Simulation summary

Within the study of a defect (r2SCAN, against HSE06's band edges, with one trapped carrier's self-interaction removed), Zn on Al's site in AlN [Fm-3m] is found to have a ΔH_f of the defect at E_F = E_VBM + E_g/2 in its most favorable growth limit of 0.74 eV.

Within r2SCAN+rVV10, LiAgSiF6 [P-31c, #163] is found to have a density of 3.93 g/cc, an energy above the lowest-energy combination of other phases of 21 meV/atom and an atomisation energy per atom of 4.59 eV per atom.

In2WO6 [P2_12_12_1, #19] was studied in HSE, where its theoretical lowest direct bandgap equals 4.21 eV and its theoretical band-gap energy (incl. SOC) equals 4.18 eV.

BaCaGaF7 [P2_1/c, #14] was studied in r²SCAN, where its theoretical lowest direct bandgap equals 7.21 eV.

Within HSE, Ba3PbTa2O9 [P-3m1] is found to have a theoretical electronic band gap of 3.78 eV.

BaAg9Zn2 [I4_1/amd, #141] was studied in r²SCAN, where its magnetic moment per atom equals 0.00 Bohr magnetons per atom.

Within G₀W₀@r2SCAN, Na3Ca3AlP4 [P63mc] is found to have a minimum vertical band gap from one-shot GW with spin-orbit coupling of 2.31 eV and a theoretical direct QP gap minus fundamental QP gap (G_0W_0, SOC included) of 0.00 eV.

Within r²SCAN, the (01-15) surface plane of Zr6ON [R32, #155] is found to have an E_surf of 2.04 J/m2.

Within r²SCAN, Mg2InTaO6 [R3, #146] is found to have a density of 6.53 g/cc, an energy above the lowest-energy combination of other phases of 21 meV/atom and an atomisation energy per atom of 5.85 eV per atom.

Nd3MoO7 [P2_12_12_1, #19] was studied in HSE, where its ΔH_f equals -3.06 eV per atom.

The (10-13) surface plane of TaPt3 [P6_3/mmc, #194] was studied in r²SCAN, where its E_surf equals 2.13 J/m2.

DyHf4Ru5 [R-3m, #166] was studied in r²SCAN, where its mean surface energy of the equilibrium morphology equals 2.45 J/m2, its equilibrium crystal shape (ECS) flatness equals 1.068, its elongation ratio of the Wulff shape equals 1, its sphericity (Wulff construction) equals 0.97 and its energy of formation for a particle 5 nanometres in size equals -0.443 eV per atom.